DFT results

Compound, Symmetry, Functional, Remark, Mean bond length between the Lu site and its 6 nearest neighbours [Å]
Cu2InLuO4, No. 164, GGA-PBE, doubtful, 2.237
LuScIn2N4, Cm, r²SCAN, -, 2.345
AlIn2LuO6, No. 146, GGA-PBEsol, doubtful, 2.223